Simulation summary

formula	space group	case	theory	surface energy per unit area [J/m2]
Au2SiS3	C222	(110) surface	r2SCAN+rVV10	0.39
monoclinic Bi₂Ge₂O₇	C2/m	(0 0 1) surface	r2SCAN	0.52
Bi12GeO20	I23	(211) surface	r2SCAN+rVV10	0.79
monoclinic Lu₂Ge₂O₇	C2/m	(2 0 1̄) surface	r2SCAN	1.14
orthorhombic Zr₂AuN	Cmcm	(0 1 0) surface	r2SCAN	1.73
monoclinic HfNbO₃N	P2₁	(0 0 1) surface	r2SCAN	1.53
orthorhombic La₃CSb	Pnma	(1 0 2) surface	r2SCAN	0.79
Nb6O	P-1	(-112) surface	r2SCAN	2.18